Calculated properties

Task: estimate the DFT (LDA) result for epsilon-TaN in P-62m (+3.6% [1-100]/[11-20] shear strain).
Answer: N(E) within ~0.2 eV of EF 0.108 states/eV per atom

Task: estimate the DFT-HSE06 result for Y5AsSe4 in Immm.
Answer: N(E) within ~0.2 eV of EF 0.392 states/eV per atom

Q: What does DFT-r2SCAN give for HfV3Mg2C2 in P3m1 (remark: doubtful: the average over energy may be far from the value at the Fermi level itself, and can even change the other way)?
A: The N(E) within ~0.2 eV of EF is 0.676 states/eV per atom.

Q: What does rVV10 give for CuAgIrBr6 in R3 (ε_biax = +2.4% in the (0001) plane, all other strains zero)?
A: The N(E) within ~0.2 eV of EF is 0.913 states/eV per atom, the strain energy per atom is 7.866 meV atom⁻¹ and the average in-plane stress (tensile positive) is 1.922 GPa.

Task: estimate the MS-B86bl result for Ti5Rh3 in P4/mmm.
Answer: N(E) within ~0.2 eV of EF 0.700 states/eV per atom

Q: What does DFT-r2SCAN give for Ce2MnRuSi2 in P-4m2?
A: The N(E) within ~0.2 eV of EF is 1.361 states/eV per atom.

Q: What does DFT-PBEsol give for C15 ScAl2 in Fd-3m?
A: The N(E) within ~0.2 eV of EF is 0.631 states/eV per atom.

Q: What does WC give for W in Fd-3m (+1.5% biaxial strain parallel to (001))?
A: The N(E) within ~0.2 eV of EF is 1.319 states/eV per atom.

Q: What does MN15-L give for TaMo2BC in Pmc2_1?
A: The N(E) within ~0.2 eV of EF is 0.492 states/eV per atom.

Task: estimate the r2SCAN-L result for CrMoAs2 in Pmc21 (at 8 GPa).
Answer: N(E) within ~0.2 eV of EF 0.751 states/eV per atom

Q: What does DFT-r2SCAN give for ordered SnS1.5Se0.5 in Fmm2 (at p = 12 GPa)?
A: The N(E) within ~0.2 eV of EF is 0.375 states/eV per atom.

Q: What does DFT-r2SCAN give for NiCu2Sn4 in R-3m (fixed AuCu2Sn4 cell)?
A: The N(E) within ~0.2 eV of EF is 0.429 states/eV per atom.

Q: What does DFT-r2SCAN give for VFe2Pd6 in Fmmm (-2% uniaxial strain along [001]) (remark: doubtful)?
A: The N(E) within ~0.2 eV of EF is 0.667 states/eV per atom, the spin polarisation in the vicinity of the Fermi level is -51.65 %, the maximum site-projected spin moment is 3.357 Bohr magnetons, the strain energy per atom is 2.086 meV atom⁻¹ and the σ_uniaxial (tensile > 0) is -2.076 GPa.

Task: estimate the v2-sregTM result for PdNiSn2 in P4mm.
Answer: N(E) within ~0.2 eV of EF 0.369 states/eV per atom and Fermi-surface average of vF 6.340 10⁵ m/s

Q: What does DFT-PBEsol give for rutile MoO2 (ε_biax = +1.5% in the (110) plane, all other strains zero)?
A: The N(E) within ~0.2 eV of EF is 0.409 states/eV per atom, the spin polarisation in the vicinity of the Fermi level is 42.73 %, the maximum site-projected spin moment is 1.311 Bohr magnetons, the strain energy per atom is 9.116 meV atom⁻¹ and the average in-plane stress (tensile positive) is 8.830 GPa.

Q: What does r2SCAN+rVV10 give for ZrTeS2 in Pm?
A: The N(E) within ~0.2 eV of EF is 0.040 states/eV per atom.

Q: What does TPSS give for MgLaAgGa2 in I-4m2 (fixed MgLaAgSi2 cell)?
A: The N(E) within ~0.2 eV of EF is 0.469 states/eV per atom.

Task: estimate the DFT (LDA) result for AgCuBi in I4/mmm (-1.2% uniaxial strain along [100]).
Answer: N(E) within ~0.2 eV of EF 0.413 states/eV per atom, strain energy per atom 0.531 meV atom⁻¹ and σ_uniaxial (tensile > 0) -0.830 GPa

Task: estimate the OFR2 result for RuCu3Al5 in I-4m2 (uniaxial [100] strain of +2.4%).
Answer: N(E) within ~0.2 eV of EF 0.485 states/eV per atom

Q: What does DFT-PBEsol give for MnIrCoAl in P4/nmm?
A: The N(E) within ~0.2 eV of EF is 0.660 states/eV per atom, the spin polarisation in the vicinity of the Fermi level is 85.66 %, the Hill shear modulus is 97.50 GPa, the aggregate Young's modulus Y (VRH) is 255.5 GPa, the C11 is 388.9 GPa and the C12 is 105.7 GPa.

Q: What does OFR2 give for TaTiCo4Al2 in P4/mmm?
A: The N(E) within ~0.2 eV of EF is 0.379 states/eV per atom, the spin polarisation in the vicinity of the Fermi level is 99.95 % and the maximum site-projected spin moment is 0.859 Bohr magnetons.

Task: estimate the DFT (LDA) result for NbIr in P4/mmm (-2.4% biaxial strain in the (100) plane).
Answer: N(E) within ~0.2 eV of EF 0.793 states/eV per atom and Fermi-surface average of vF 6.248 10⁵ m/s

Task: estimate the DFT-PBEsol result for TaCu in P4/mmm.
Answer: N(E) within ~0.2 eV of EF 0.858 states/eV per atom and ΔE relative to the CsCl-type structure -66.95 meV atom⁻¹

Task: estimate the DFT-r2SCAN result for Ta4Mo3 in C2/m (ε_biax = +1% in the (001) plane, all other strains zero).
Answer: N(E) within ~0.2 eV of EF 0.709 states/eV per atom, strain energy per atom 5.290 meV atom⁻¹ and average in-plane stress (tensile positive) 5.043 GPa